Calculated properties

aluminum tungsten oxide Al₂WO₆ (No. 162)
functional: PET-OMat-S (machine-learned potential)
bulk modulus: 239 GPa

Mg3Y2Hf (P4/mmm)
functional: MACE-MPA-0 (machine-learned potential)
elastic constant C44: 49.06 GPa
Poisson's ratio (Hill average): 0.271

lanthanum gallium silicide LaGa₆Si (No. 123)
functional: DFT-r2SCAN
resistivity at 300 K: 23.7 μΩ cm

W-Mo-Ru-Pt compound W₂Mo₂Ru₃Pt (No. 35)
functional: DFT-PBEsol
density: 15.09 g/cm³
mean distance to the nearest neighbour: 2.690 Å
lattice constant a: 5.541 Å
lattice constant b: 8.846 Å
lattice constant c: 4.750 Å
mean distance from the Ru site to its 12 nearest neighbours: 2.742 Å

Ca-La compound Ca₃La₂ (No. 166)
functional: DFT-PBEsol
formation energy: 0.03 eV/atom

SrAl2O4 (C2)
functional: MS0
formation energy: -3.28 eV/atom
measured: SrAl2O4 (P21): formation enthalpy -2338.9 kJ/mol (298 K)

ordered Sn₀.₂₅Ge₀.₃₇₅Si₀.₃₇₅ (No. 6)
functional: PET-OMAD-S (machine-learned potential)
shear modulus (Hill average): 33.02 GPa
Young's modulus (Hill average): 84.35 GPa
Poisson's ratio (Hill average): 0.278
Vickers hardness (empirical estimate): 4.985 GPa
longitudinal speed of sound in a polycrystal: 4.811 km/s
transverse speed of sound in a polycrystal: 2.670 km/s

titanium bismuth sulfide TiBiS₂ (No. 187)
functional: DFT-r2SCAN
formation energy: -1.09 eV/atom